DFT results

Cu2ZnGeSe2S2 (space group Pmn21) by r2SCAN meta-GGA → heat of formation -0.50 eV atom⁻¹
CrGeSe3 (space group R-3) by r²SCAN+rVV10 → heat of formation -0.58 eV atom⁻¹
ordered Hg0.25Cd0.75S (space group Pmn2_1) by r²SCAN+rVV10 → heat of formation -0.64 eV atom⁻¹
indium(II) telluride (InTe) (space group R-3m) by r²SCAN+rVV10 → heat of formation -0.43 eV atom⁻¹ [experiment: InTe (I4/mcm): formation enthalpy = -17.2 kcal/mol, or -0.373 eV/atom (298 K)]
koutekite (Cu5As2) by r2SCAN meta-GGA → heat of formation 0.05 eV atom⁻¹
sodium hexathiohypodiphosphate (Na4P2S6) (space group C2/m) by r2SCAN meta-GGA → heat of formation -1.01 eV atom⁻¹
BiCrSnO6 (space group P4_2nm) by r²SCAN+U → heat of formation -1.71 eV atom⁻¹
CsFeF3 (space group C2/c) by r²SCAN+U → heat of formation -2.76 eV atom⁻¹